First-principles data

When In2IrLa8 (C2/m) is calculated with r2SCAN, the real permittivity ε′ at 633 nm is -4.9 and the dielectric loss factor ε″ at 633 nm wavelength is 24.

We ran r2SCAN on BaAg2Au4 (I4/mmm) and found that its real permittivity ε′ at 633 nm is -7.3 and its dielectric loss factor ε″ at 633 nm wavelength is 17.

We ran r2SCAN on SnAu4CuMg2 (R-3m) and found that its real permittivity ε′ at 633 nm is -18 and its dielectric loss factor ε″ at 633 nm wavelength is 23.

We ran r2SCAN on W3B2 (P4/mbm) and found that its real permittivity ε′ at 633 nm is -16 and its dielectric loss factor ε″ at 633 nm wavelength is 25.

We ran r2SCAN on CoIr2 (I4/mmm) and found that its real permittivity ε′ at 633 nm is -23 and its dielectric loss factor ε″ at 633 nm wavelength is 37.

When LiGa (Fd-3m) is calculated with r2SCAN, the real permittivity ε′ at 633 nm is 11 and the dielectric loss factor ε″ at 633 nm wavelength is 27.

When InSc2Y (Immm) is calculated with r2SCAN, the real permittivity ε′ at 633 nm is 0.35 and the dielectric loss factor ε″ at 633 nm wavelength is 18.

We ran r2SCAN on GaRh2 (I4/mmm) and found that its real permittivity ε′ at 633 nm is -3.0 and its dielectric loss factor ε″ at 633 nm wavelength is 26.

When AlAg3Sr2Ge4 (P-4m2) is calculated with r2SCAN, the real permittivity ε′ at 633 nm is 5.0 and the dielectric loss factor ε″ at 633 nm wavelength is 14.

When ordered Ba0.5Sr0.5Si (Amm2) is calculated with r2SCAN, the real permittivity ε′ at 633 nm is 11 and the dielectric loss factor ε″ at 633 nm wavelength is 12.

We ran r2SCAN on Zn6Mg6Ca (Immm) and found that its real permittivity ε′ at 633 nm is -26 and its dielectric loss factor ε″ at 633 nm wavelength is 21.

We ran r2SCAN on Sr4GaAl (P4/mmm) and found that its real permittivity ε′ at 633 nm is -7.7 and its dielectric loss factor ε″ at 633 nm wavelength is 8.2.